Simulation summary

an isolated Cu adatom at an Ge-alloyed B-type step edge on Cu(111) (Ge in alternate edge sites) was studied in RPBE (remark: the added element's arrangement is assumed), where its energy at the step's foot relative to the terrace equals -0.402 eV.
Within DFT-PBEsol, Rh/Rh(111), single adatom at an A-type step with alternating Rh and Sb edge atoms (remark: the adatom is metastable, as it's lower once it enters or rearranges the surface; the added element's arrangement is assumed) is found to have an energy at the step's foot relative to the terrace of -1.182 eV.
a stepped W(110) surface with a single Pd adatom at a close-packed step was studied in RPBE, where its energy at the step's foot relative to the terrace equals -0.134 eV.
Ir/Ir(111), single adatom at an A-type step with alternating Ir and W edge atoms was studied in DFT-PBEsol (remark: the added element's arrangement is assumed), where its energy at the step's foot relative to the terrace equals -1.942 eV.
Within RPBE, a single Ru adatom at a B step (with a triangular microfacet) of Ru(0001), with Bi in every third edge site (remark: the adatom is metastable, as it's lower once it enters or rearranges the surface; functionals disagree on its spin; the added element's arrangement is assumed) is found to have an energy at the step's foot relative to the terrace of -0.447 eV.
an isolated Au adatom at the A-type step (square microfacet) of Al(111) was studied in DFT-PBEsol, where its energy at the step's foot relative to the terrace equals -0.838 eV.
Within DFT-PBEsol, a single Ni adatom at a close-packed step of Mo(110) is found to have an energy at the step's foot relative to the terrace of -0.542 eV.